Compound; Case; Functional; Remark; Result
bare Si(100), with buckled dimers (p(2×2)); Cl atom (bonded to Si of the surface) of reacted SiCl4 (split into Cl3Si (on Si) and Cl (on Si)), coverage 0.85 per nm²; PBEsol ΔSCF on r2SCAN+rVV10 geometries; "not checked against measurements; other products may be lower"; Cl 2p3/2 CLS vs. Si-bonded Cl in gas-phase SiCl4 -2.77 eV
a-Al2O3 with OH coverage of 7.2 nm⁻²; "Cl atom (bonded to Si; Cl-Si 2.36 Å; one of 2 alike) of intact adsorbed SiMeCl3, coverage 0.90 per nm²"; r2SCAN ΔSCF on r2SCAN+rVV10 geometries; "not checked against measurements; one small patch, and a learned potential made the glass; the surface is metastable, as it has a lower form; at best metastable, as a reacted form is lower; a bond of the surface opens"; "core-level Cl 2p3/2 binding-energy shift (relative to Cl bonded to Si in gaseous SiMeCl3) -3.13 eV; initial-state part of the Cl 2p3/2 shift (relative to Cl bonded to Si in gaseous SiMeCl3) -1.98 eV; final-state (screening) part of the Cl 2p3/2 shift (relative to Cl bonded to Si in gaseous SiMeCl3) -1.15 eV"
bare Ru(0001); Cl atom (bonded to 3 Ru of the surface) of the adsorbed product of the step MoCl5 → MoCl4* + Cl*, coverage 0.99 per nm²; r2SCAN ΔSCF on r2SCAN+rVV10 geometries; "not checked against measurements; the product may have lower forms"; "Cl 2p3/2 XPS chemical shift referenced to Cl bonded to H in the free HCl molecule after addition of the adsorbate-free surface's work function -3.58 eV; ΔBE_initial(Cl 2p3/2) vs. Cl bonded to H in HCl(g), with Φ of the adsorbate-free surface added 0.90 eV; final-state component ΔE_final of the Cl 2p3/2 shift from Cl bonded to H in HCl gas, after addition of the work function of the surface without adsorbate -4.48 eV"
clean Mo(110) surface; "Cl atom (bonded to Si, and to Mo of the surface; one of 3 alike) of intact adsorbed SiHCl3, coverage 0.89 per nm²"; RPBE ΔSCF on r2SCAN+rVV10 geometries; "not checked against measurements; at best metastable, as a reacted form is lower"; Cl 2p3/2 XPS chemical shift referenced to Cl bonded to Si in the free SiHCl3 molecule after addition of the adsorbate-free surface's work function -1.24 eV
a-HfO2 with OH coverage of 6.7 nm⁻²; "Cl atom (in C3H7Cl2Si; bonded to Si; one of 2 alike) of reacted Si(nPr)Cl3 (split into C3H7Cl2Si (on O) and Cl (on Hf)), coverage 0.84 per nm²"; HSE06 ΔSCF on r2SCAN+rVV10 geometries; "not checked against measurements; one small patch, and a learned potential made the glass; other products may be lower"; core-level Cl 2p3/2 binding-energy shift (relative to Cl bonded to Si in gaseous Si(nPr)Cl3) -1.51 eV
clean W(110) surface; "Cl atom (in Cl2Si; bonded to Si) of reacted Si2Cl6 (split into ClSi (on W), Cl2Si (on W) and 3 × Cl (on W)), coverage 0.88 per nm²"; PBEsol ΔSCF on r2SCAN+rVV10 geometries; "not checked against measurements; other products may be lower"; Cl 2p3/2 XPS chemical shift referenced to Cl bonded to Si in the free Si2Cl6 molecule after addition of the adsorbate-free surface's work function -2.59 eV
a-SiO2 with OH coverage of 4.1 nm⁻²; "Cl atom (in Cl2MoO; bonded to Mo; accepting an H bond from O; one of 2 alike) of the adsorbed product of the step O-H* + O-MoOCl3* → (O)2MoOCl2* + HCl (earlier: MoOCl4 binds at O-H and loses Cl as HCl), coverage 0.69 per nm²"; PBEsol ΔSCF on r2SCAN+rVV10 geometries; "not checked against measurements; one small patch, and a learned potential made the glass; the surface is metastable, as it has a lower form; the product may have lower forms"; Cl 2p3/2 CLS vs. Mo-bonded Cl in gas-phase MoOCl4 -0.83 eV
a-InGaZnO4 with OH coverage of 6.9 nm⁻²; "Cl atom (in a molecule with no bond to the surface; accepting 2 H bonds from O) of intact adsorbed SiMe3Cl, coverage 0.86 per nm²"; HSE06 ΔSCF on r2SCAN+rVV10 geometries; "not checked against measurements; one small patch, and a learned potential made the glass; the surface is metastable, as it has a lower form; partly dissociated, with a bond stretched by over 18%; at best metastable, as a reacted form is lower"; Cl 2p3/2 XPS chemical shift from Cl bound to Si in gas-phase chlorotrimethylsilane (TMSCl) -2.91 eV
NH2/NH-terminated β-Si3N4(0001) with 6.0 NH2 nm⁻² and 6.0 NH nm⁻²; "Cl atom (bonded to Zr; accepting an H bond from N; one of 3 alike) of intact adsorbed ZrCl4, coverage 0.67 per nm²"; r2SCAN ΔSCF on r2SCAN+rVV10 geometries; not checked against measurements; "Cl 2p3/2 CLS vs. Zr-bonded Cl in gas-phase ZrCl4 -2.57 eV; ΔBE_initial(Cl 2p3/2) vs. Cl bonded to Zr in ZrCl4(g) -1.56 eV; screening contribution to the Cl 2p3/2 binding energy shift with respect to Cl bound to Zr in gaseous ZrCl4 -1.01 eV"
clean Ir(111) surface; Cl atom (bonded to Mo) of intact adsorbed MoOCl4, coverage 0.98 per nm²; r2SCAN ΔSCF on r2SCAN+rVV10 geometries; "not checked against measurements; partly dissociated, with a bond stretched by over 18%; at best metastable, as a reacted form is lower; a charge-transfer final state, so the main line may lie higher"; "Cl 2p3/2 XPS chemical shift referenced to Cl bonded to Mo in the free MoOCl4 molecule after addition of the adsorbate-free surface's work function -2.61 eV; final-state component ΔE_final of the Cl 2p3/2 shift from Cl bonded to Mo in MoOCl4 gas, after addition of the work function of the surface without adsorbate -2.06 eV"